Calculations on K2Ni(O2)2 in Immm with r2SCAN+U yield a total magnetic moment per atom of 0.00 μB/atom.
Calculations on rhombohedral Li₂La₂Co₁₅ in R3̄m, no. 166 with r²SCAN yield a total magnetic moment per atom of 1.29 μB/atom.
Calculations on trigonal nickel diselenide in P3̄m1, no. 164 with r2SCAN+rVV10 yield a total magnetic moment per atom of 0.00 μB/atom.
With r2SCAN+rVV10, we obtain for tetragonal potassium hexafluorotantalate(V) in P4₂/mcm, no. 132 a total magnetic moment per atom of 0.00 μB/atom.